{"formula": "α-Al₂O₃", "case": "C–Cl complex (C_{O}–Cl_{O}), charge state 0, total spin 1/2, approximate point group C1", "xc": "HSE06", "N↑ − N↓ summed over all Al atoms [electrons]": 0.10, "N↑ − N↓ summed over all C atoms [electrons]": 0.73, "N↑ − N↓ summed over all Cl atoms [electrons]": 0.06, "N↑ − N↓ summed over all O atoms [electrons]": 0.11}
{"formula": "w-AlN", "case": "B–Ge complex (B_{Al}–Ge_{Al}), charge state 0, total spin 1/2, approximate point group C1", "xc": "r2SCAN on HSE06 geometries", "remark": "this charge is never the stable one", "N↑ − N↓ summed over all Al atoms [electrons]": 0.13, "N↑ − N↓ summed over all B atoms [electrons]": 0.02, "N↑ − N↓ summed over all Ge atoms [electrons]": 0.29, "N↑ − N↓ summed over all N atoms [electrons]": 0.56}
{"formula": "monoclinic ZrO₂", "sg": "#14", "case": "Al–C complex (Al_{Zr}–C_{O}), 0 charge state, spin-1/2, at the O site with 3 Zr neighbors at an average distance of 2.09 Å, near-C1 symmetry", "xc": "r2SCAN on HSE06 geometries", "remark": "this charge is never the stable one", "N↑ − N↓ summed over all Al atoms [electrons]": 0.00, "N↑ − N↓ summed over all C atoms [electrons]": 0.72, "N↑ − N↓ summed over all O atoms [electrons]": 0.22, "N↑ − N↓ summed over all Zr atoms [electrons]": 0.06}